Computed values

Calculations on VSe<sub>2</sub> (space group R-3m, no. 166) with r²SCAN+rVV10 yield an E<sub>f</sub> of -0.8 eV per atom. With r²SCAN+rVV10, we obtain for K<sub>2</sub>CaMgP<sub>2</sub> (space group Ibam, no. 72) an electric field gradient (EFG) V<sub>zz</sub> at phosphorus nuclei of -2.50 ×10²¹ V/m² and an asymmetry parameter of the electric field gradient at P of 0.99. With r2SCAN meta-GGA, we obtain for Y<sub>5</sub>Sn<sub>3</sub>S (space group P6<sub>3</sub>/mcm, no. 193) an Y 4d orbital occupancy per atom of 2.0, a centroid of the occupied Y 4d PDOS (E<sub>F</sub> = 0) of -2.42 eV, a Sn 5s orbital occupancy per atom of 1.4, a centroid of the occupied Sn 5s PDOS (E<sub>F</sub> = 0) of -7.54 eV, a Sn 5p orbital occupancy per atom of 3.2 and a centroid of the occupied Sn 5p PDOS (E<sub>F</sub> = 0) of -2.12 eV. With r2SCAN meta-GGA, we obtain for MgRhSi2 (space group Cmcm) an E<sub>f</sub> of -0.5 eV per atom. With r²SCAN+rVV10, we obtain for C<sub>10</sub>H<sub>11</sub>NO<sub>8</sub>Zn (space group P2<sub>1</sub>, no. 4) a CBM effective mass of 2.40 m_e. Calculations on CuAs<sub>4</sub>S<sub>3</sub>Cl (space group Pbcm, no. 57) with r²SCAN+rVV10 yield a magnitude of the Cl quadrupole coupling constant of 15.4 MHz and a highest zero-field quadrupole resonance frequency of the Cl nuclei of 7.78 MHz. Calculations on Sc<sub>3</sub>O<sub>2</sub>Se<sub>2</sub> (space group C2/m, no. 12) with r2SCAN meta-GGA yield a CIELAB lightness of 42, a color coordinate a* of 2, a CIELAB b* of -13 and a CIELAB chroma C* of 14. With r2SCAN meta-GGA, we obtain for the 237Np Mössbauer effect in EuNpN<sub>3</sub> (space group Imma, no. 74) a Np isomer shift relative to NpAl<sub>2</sub> of -58 mm/s. Calculations on perovskite SmRhO<sub>3</sub> with r2SCAN meta-GGA yield an average QTAIM charge of Sm of 2.21 e, an average QTAIM charge of Rh of 1.30 e and an average QTAIM charge of O of -1.17 e. Calculations on YNi4Zn8 (space group I4/mmm) with r2SCAN meta-GGA yield an ε″ (interband, 3 eV) of 15 and an ε″ (interband, 5 eV) of 6.4. With r2SCAN meta-GGA, we obtain for Fe<sub>3</sub>GaB (space group C2/m, no. 12) a largest on-site spin moment (sphere-integrated) of 2.71 Bohr magnetons. With r2SCAN meta-GGA, we obtain for SrAu<sub>2</sub>Zn<sub>2</sub>In (space group P-3m1, no. 164) a resistivity–mean free path product along the worst axis of 34.1 ×10⁻¹⁶ Ω m². Calculations on CsKSe (space group Pnma) with r²SCAN+SOC yield a spin-splitting energy ΔE (VB) of 0.00 meV, a k-linear spin-splitting coefficient of the valence band of 0.00 eV Å, a CB spin splitting of 0.00 meV and a CB spin-splitting coefficient α of 0.00 eV Å. Calculations on Rb<sub>2</sub>TcCl<sub>4</sub>F<sub>2</sub> (space group C2/m, no. 12) with r²SCAN+rVV10 yield an average QTAIM charge of Rb of 0.89 e, an average QTAIM charge of Tc of 1.98 e, an average QTAIM charge of Cl of -0.59 e and an average QTAIM charge of F of -0.69 e. With r2SCAN meta-GGA, we obtain for Sr2RhSi (space group Amm2) a Re ε<sub>r</sub> at 633 nm wavelength of -3.4 and an imaginary part of the dielectric constant at a wavelength of 633 nm of 13. Calculations on Y<sub>4</sub>PS<sub>3</sub> (space group Cmmm, no. 65) with r2SCAN meta-GGA yield a reflectance at 450 nm of 8 %, a reflectance at 550 nm of 43 %, a reflectance at 633 nm of 76 % and a reflectance at 650 nm of 79 %. Calculations on Mg<sub>3</sub>GaSn<sub>2</sub> (space group Cmmm, no. 65) with r2SCAN meta-GGA yield a Ga 4s orbital occupancy per atom of 1.6, a centroid of the occupied Ga 4s PDOS (E<sub>F</sub> = 0) of -5.67 eV, a Ga 4p orbital occupancy per atom of 2.6, a centroid of the occupied Ga 4p PDOS (E<sub>F</sub> = 0) of -3.24 eV, a Sn 5s orbital occupancy per atom of 1.7 and a centroid of the occupied Sn 5s PDOS (E<sub>F</sub> = 0) of -7.20 eV. With r2SCAN meta-GGA, we obtain for Ca<sub>3</sub>Pt<sub>2</sub>Zn<sub>2</sub>P<sub>4</sub> (space group P-3m1, no. 164) an electric field gradient (EFG) V<sub>zz</sub> at zinc nuclei of 1.10 ×10²¹ V/m², an asymmetry parameter of the electric field gradient at Zn of 0.00, a magnitude of the Zn quadrupole coupling constant of 3.25 MHz and a highest zero-field quadrupole resonance frequency of the Zn nuclei of 0.974 MHz. Calculations on SrMgF<sub>4</sub> (space group Cmcm, no. 63) with r²SCAN+SOC yield a spin-splitting energy ΔE (VB) of 0.00 meV, a k-linear spin-splitting coefficient of the valence band of 0.00 eV Å, a CB spin splitting of 0.00 meV and a CB spin-splitting coefficient α of 0.00 eV Å. With r2SCAN meta-GGA, we obtain for Cr<sub>2</sub>NiRu (space group P4/mmm, no. 123) a net magnetization of 0.0 Bohr magnetons per atom. With r2SCAN meta-GGA, we obtain for Cu<sub>2</sub>Au<sub>8</sub>Sn (space group Cmmm, no. 65) a Cu 3d orbital occupancy per atom of 9.8, a centroid of the occupied Cu 3d PDOS (E<sub>F</sub> = 0) of -2.55 eV, an Au 5d orbital occupancy per atom of 9.7, a centroid of the occupied Au 5d PDOS (E<sub>F</sub> = 0) of -4.51 eV, a Sn 5s orbital occupancy per atom of 1.6 and a centroid of the occupied Sn 5s PDOS (E<sub>F</sub> = 0) of -7.76 eV. Calculations on C8H10Cl2MnN4O2 (space group C2/c) with r²SCAN+rVV10 yield a calculated direct band gap of 1.39 eV. Calculations on Pu3GeC (space group P63/mmc) with r2SCAN meta-GGA yield a resistivity–mean free path product along the worst axis of 148 ×10⁻¹⁶ Ω m² and a spin polarization of the current of 100 %. With r²SCAN+rVV10, we obtain for TlSmSiSe<sub>4</sub> (space group P2<sub>1</sub>/m, no. 11) a first-neighbor distance r(Si–Se) of 2.24 Å, a first-neighbor distance r(Sm–Se) of 2.94 Å and a first-neighbor distance r(Tl–Se) of 3.26 Å. With r2SCAN meta-GGA, we obtain for CaRhB<sub>4</sub> (space group Cmmm, no. 65) a bulk modulus B<sub>0</sub> of 195 GPa. With r²SCAN shifted to the HSE06 gap, we obtain for BiHfZrO6 (space group Cmm2) a long-wavelength refractive index of 2.25, a high-frequency dielectric constant of 5.05, a refractive index at 589 nm of 2.35, an optical anisotropy Δn in the long-wavelength limit of 0.171, an optical birefringence at 589 nm of 0.230 and an absorption threshold for vertical transitions at α = 1 μm⁻¹ of 1.70 eV. With r2SCAN meta-GGA, we obtain for rhombohedral LiNO3 (space group R-3c, no. 167) a modulus of elasticity in shear of 31.2 GPa, a Young modulus of 76.4 GPa, a Poisson coefficient of 0.23, a D<sub>calc</sub> of 2.42 g/cm^3, an inverse volume compressibility of 45.3 GPa and a universal anisotropy of 0.57. Experimentally, it has a density of 2310 kg/m³ (solid near melting temperature) and a bulk modulus of 40 GPa. With r2SCAN meta-GGA, we obtain for TlAl<sub>3</sub>(BO<sub>3</sub>)<sub>4</sub> (space group R32, no. 155) a B 2p orbital occupancy per atom of 1.0, a B 2p-band center vs. VBM (occupied states) of -4.76 eV, an O 2p orbital occupancy per atom of 5.0 and an O 2p-band center vs. VBM (occupied states) of -3.00 eV. With r2SCAN meta-GGA, we obtain for Y<sub>2</sub>FeIr<sub>4</sub>P<sub>3</sub> (space group P-4m2, no. 115) an E<sub>f</sub> of -1.0 eV per atom. With r²SCAN+rVV10, we obtain for RbCu2BrCl2 (space group P21/m) an electron effective mass m<sub>e</sub>* at 8° to [10−1] of 0.44 m_e, an electron effective mass m<sub>e</sub>* at 10° to [101] of 0.48 m_e and an electron effective mass along b of 0.49 m_e. Calculations on K<sub>3</sub>TcO<sub>2</sub>(CN)<sub>4</sub> (space group P-1, no. 2) with HSE06 hybrid DFT yield a calculated band gap of 3.9 eV. Calculations on InGaIrO<sub>6</sub> (space group P-31c, no. 163) with r2SCAN meta-GGA yield an average QTAIM charge of In of 2.05 e, an average QTAIM charge of Ga of 2.02 e, an average QTAIM charge of Ir of 2.29 e and an average QTAIM charge of O of -1.06 e.